DFT-r2SCAN gives tetragonal Hf2CoRh (space group P4/mmm) a ⟨V_Bader⟩(Hf) of 13.7 Å³, a ⟨V_Bader⟩(Co) of 17.6 Å³ and a ⟨V_Bader⟩(Rh) of 21.3 Å³. DFT-r2SCAN predicts that orthorhombic Y2NpN4 (space group Pbam) has a ⟨V_Bader⟩(Y) of 13.1 Å³, a ⟨V_Bader⟩(Np) of 14.7 Å³ and a ⟨V_Bader⟩(N) of 14.3 Å³. DFT-r2SCAN predicts that monoclinic La2Au (space group C2/m) has a ⟨V_Bader⟩(La) of 29.7 Å³ and a ⟨V_Bader⟩(Au) of 32.3 Å³. DFT-r2SCAN gives Ge(SeO3)2 (space group P21/c) a ⟨V_Bader⟩(Ge) of 6.0 Å³, a ⟨V_Bader⟩(Se) of 15.5 Å³ and a ⟨V_Bader⟩(O) of 14.9 Å³. DFT-r2SCAN gives fcc PuH2 a ⟨V_Bader⟩(Pu) of 22.4 Å³ and a ⟨V_Bader⟩(H) of 7.8 Å³. r2SCAN+rVV10 predicts that orthorhombic Ba7SbSe5 (space group Cmcm) has a ⟨V_Bader⟩(Ba) of 31.0 Å³, a ⟨V_Bader⟩(Sb) of 62.3 Å³ and a ⟨V_Bader⟩(Se) of 43.5 Å³. DFT-r2SCAN gives monoclinic KNd2NbO6 (space group C2/m) a ⟨V_Bader⟩(K) of 17.7 Å³, a ⟨V_Bader⟩(Nd) of 16.6 Å³, a ⟨V_Bader⟩(Nb) of 10.4 Å³ and a ⟨V_Bader⟩(O) of 15.0 Å³. r2SCAN+rVV10 gives Tl3CeBi2Se6 (space group C2/m) a ⟨V_Bader⟩(Tl) of 30.8 Å³, a ⟨V_Bader⟩(Ce) of 21.6 Å³, a ⟨V_Bader⟩(Bi) of 24.0 Å³ and a ⟨V_Bader⟩(Se) of 33.0 Å³. r2SCAN+U gives thortveitite-type Cu2As2O7 a ⟨V_Bader⟩(Cu) of 10.3 Å³, a ⟨V_Bader⟩(As) of 7.3 Å³ and a ⟨V_Bader⟩(O) of 14.2 Å³. r2SCAN+rVV10 gives orthorhombic Ca2InAlSe5 (space group Cmc21) a ⟨V_Bader⟩(Ca) of 14.4 Å³, a ⟨V_Bader⟩(In) of 16.7 Å³, a ⟨V_Bader⟩(Al) of 5.9 Å³ and a ⟨V_Bader⟩(Se) of 33.5 Å³. DFT-r2SCAN gives monoclinic Ta2CoIrGe2 (space group Pm) a ⟨V_Bader⟩(Ta) of 14.4 Å³, a ⟨V_Bader⟩(Co) of 14.4 Å³, a ⟨V_Bader⟩(Ir) of 22.0 Å³ and a ⟨V_Bader⟩(Ge) of 17.0 Å³. DFT-r2SCAN gives Y2Ga2Al (space group P4/mbm) a ⟨V_Bader⟩(Y) of 16.9 Å³, a ⟨V_Bader⟩(Ga) of 26.5 Å³ and a ⟨V_Bader⟩(Al) of 21.8 Å³. DFT-r2SCAN predicts that orthorhombic CuFe2S3 has a ⟨V_Bader⟩(Cu) of 13.5 Å³, a ⟨V_Bader⟩(Fe) of 12.1 Å³ and a ⟨V_Bader⟩(S) of 24.2 Å³. DFT-r2SCAN predicts that cubic Hg3(PO4)Cl (space group P213) has a ⟨V_Bader⟩(Hg) of 20.4 Å³, a ⟨V_Bader⟩(P) of 2.9 Å³, a ⟨V_Bader⟩(O) of 14.0 Å³ and a ⟨V_Bader⟩(Cl) of 25.1 Å³. DFT-r2SCAN gives tetragonal Nb2Ir9Cu (space group P4/mmm) a ⟨V_Bader⟩(Nb) of 10.8 Å³, a ⟨V_Bader⟩(Ir) of 15.8 Å³ and a ⟨V_Bader⟩(Cu) of 9.8 Å³. DFT-r2SCAN gives trigonal Sc3MgGa2 (space group P-3m1) a ⟨V_Bader⟩(Sc) of 13.5 Å³, a ⟨V_Bader⟩(Mg) of 10.2 Å³ and a ⟨V_Bader⟩(Ga) of 33.8 Å³.